HSE predicts that Cr on Mg's site in MgO (Fm-3m) (charge +1, spin 3/2, about Oh symmetry) has an integrated spin density summed over all Cr sites of 2.85 electrons, an integrated spin density summed over all Mg sites of 0.01 electrons and an integrated spin density summed over all O sites of 0.14 electrons.

r²SCAN on HSE06 geometries predicts that Cr at an interstitial site (Cr_i) in Ge (germanium) (at the measured lattice, charge +1, spin 5/2, about Td symmetry) has an integrated spin density summed over all Cr sites of 4.08 electrons and an integrated spin density summed over all Ge sites of 0.91 electrons.